{"formula": "chalcopyrite GaCuS₂(110) surface", "case": "terminated by GaCuS2 over GaCuS2", "xc": "r²SCAN", "tensile surface stress averaged over directions [N/m]": 0.4}
{"formula": "chalcopyrite SnBeP₂", "case": "small electron polaron", "xc": "r²SCAN", "remark": "no self-trapped carrier was found", "trapping energy [eV]": 0.00}
{"formula": "Zn₂CaSb₂(101̄2) surface", "sg": "P3̄m1, trigonal", "case": "terminated by a half layer of Ca over Zn, from the bulk band edges", "xc": "r2SCAN+rVV10", "ionization energy [eV]": 3.37}
{"formula": "wolframite-type ScTaO4", "sg": "P2/c", "xc": "r²SCAN", "volume [Å³/atom]": 11.6}
{"formula": "WY₂Ba₃O₉(101̄1) surface", "sg": "P3̄m1, trigonal", "case": "terminated by BaO over Y, from the bulk band edges", "xc": "r²SCAN", "ionization energy [eV]": 5.04}
{"formula": "ScCuBaTe₃(001) surface", "sg": "Cmcm, orthorhombic", "case": "terminated by a half layer of BaCuTe over Te", "xc": "r2SCAN+rVV10", "outer atoms move out from slab middle (Cu) [Å]": -0.62, "outer atoms move out from slab middle (Ba) [Å]": -0.48, "outer atoms move out from slab middle (Te) [Å]": 0.27}
{"formula": "α-Al₂O₃", "sg": "R3̄c, rhombohedral", "case": "Al vacancy paired with a H interstitial", "xc": "r²SCAN", "remark": "v_Al can rearrange into a lower defect", "binding energy (positive if they attract) (v_Al(-1) + H_i(+1) → v_Al–H_i(0)) [eV]": 2.36, "binding energy (positive if they attract) (v_Al(-2) + H_i(+1) → v_Al–H_i(-1)) [eV]": 2.64, "binding energy (positive if they attract) (v_Al(-3) + H_i(+1) → v_Al–H_i(-2)) [eV]": 2.78}
{"formula": "α-quartz SiO₂", "case": "As-for-Si substitution paired with a Si vacancy", "xc": "HSE", "remark": "As_Si–v_Si(-3) may not be converged; As_Si–v_Si(-5) can rearrange into a lower defect; the host may rearrange around As_Si–v_Si(-5); As_Si–v_Si(-5) may not be converged", "transition level above valence band (-3/-5) [eV]": 6.91, "transition level below conduction band (-3/-5) [eV]": 0.88}